{"compound": "InAlN2", "space_group": "No. 122", "system": "(110) surface, thickness t = 10.0 Å", "method": "r2SCAN", "remark": "doubtful: it includes the strain energy of another functional's geometry", "γ_surf [J m-2]": 2.00}